DFT results

HfPd2In (P4/mmm, no. 123), (110)-oriented surface, 4.7 Å slab | HSE (remark: doubtful) | density of states within about 0.2 eV of the Fermi level 0.636 states/eV per atom
orthorhombic LaYO3, (100)-oriented surface, 12.1 Å slab | LDA | computed band gap 3.1 eV
ordered BaCd0.5Zn0.5OS (P3m1, no. 156) | r2SCAN+rVV10 | volume 22 Å³ per atom
Cs3PtH5 (P4/mbm), Rb substituting for Cs (14-fold site), 1 in 12 | rSCAN (remark: doubtful: it includes the strain energy of another functional's geometry) | substitution energy 0.2 eV
BaPbHgO2Br2 (Cm), (010) surface, 8.2 Å film | r2SCAN+rVV10 | surface energy 0.5 J/m²
PdNiCu (I4mm, no. 107), neutral Cu monovacancy, 27-atom simulation cell, with respect to the elemental phases | GGA-PBEsol | defect formation energy 1.6 eV
ordered ScSi0.75Ge0.25 (Cm, no. 8) | GGA-PBEsol | energy of formation -0.9 eV per atom
BeZn3S4 (P-43m) | PET-MAD-S 1.6 (machine-learned potential) | energy of formation -1.1 eV per atom
TiBi (P4/nmm), sheet, 1 layer | LDA (remark: doubtful) | work function 4.6 eV
BaSr3Sb2O (I4mm, no. 107) | MACE-MPA-0 (machine-learned potential) | bulk modulus 38 GPa
ZrCoNiIn (F-43m, no. 216) | r²SCAN | net moment 0.5 μB per atom
BaMg3 (Fm-3m, no. 225), (110)-oriented surface, 16.5 Å slab | GGA-PBEsol | work function 2.7 eV
Ba2SH2 (P-3m1), Se substituting for S, 1 in 6 | r2SCAN50 | computed widest gap near the Fermi level 5.334 eV | computed gap between filled and empty levels 5.334 eV
Ti7Ni6 (R-3m, no. 166) | HSE | density of states within about 0.4 eV of the Fermi level 0.879 states/eV per atom
ordered Ga0.4Al0.6As0.2Sb0.8 (Cm, no. 8), (010)-oriented surface, 8.6 Å slab | r2SCAN+D3(BJ)-ATM | computed smallest direct gap 1.057 eV
ScPdSi (P31m, no. 157), neutral Pd monovacancy, 27-atom simulation cell, with respect to the elemental phases | r²SCAN | defect formation energy 2.7 eV